compound	case	method	remark	result
InGaZnO4 in the amorphous phase	Ga atom (bonded to 4 O; 3.96 Å from the defect) at an O vacancy holding two H (charge +2; as one H on metal and a hydroxyl; the missing O was bonded to 2 Ga and 1 Zn; nearest metals Ga at 2.0 Å, Zn at 2.1 Å, Ga at 2.5 Å, Ga at 3.1 Å and In at 3.4 Å)	HSE06 on r2SCAN geometries	such values missed their lab check; a learned potential made the glass; the sign means little, as η is near 1	quadrupole interaction constant C_Q of the ⁷¹Ga nucleus 7.5 MHz
polar orthorhombic (Pca21) ZrO2 with Ge on 6.25% of the cation sites	(111) film at -1% biaxial strain, one quasi-random Zr30Ge2O64 cell	r2SCAN+rVV10	-	Q_Bader(Ge), mean 2.52 e; Q_Bader(Zr), mean 2.69 e; Q_Bader(O), mean -1.34 e
atomic Cu adsorbed on Al-terminated θ-CuAl2(001) precovered with 2.7 Al per nm²	1.46 nm² cell	r2SCAN+rVV10//rev-vdW-DF2	the same calculation in rev-vdW-DF2 missed its lab check on clean surfaces	ΔE_form vs. Cu(s) -0.23 eV
β-Si3N4(0001) functionalized with NH2 at 6.0/nm² and NH at 6.0/nm²	band of the antisymmetric Mo-F stretch of F bonded to Mo (mixed with the wag of NH2 bonded to Si; motion of the slab's own bonds; 5 modes per cell) at the reacting site before the step N-MoF5* + NH3 → N-MoF4(NH2)* + HF (earlier: MoF6 binds at N-H and loses F as HF; one surface proton had also moved), 1.5 nm² cell	r2SCAN+rVV10	less sure, as it couples to atoms that were held	proportion of the band due to the named motion 42 %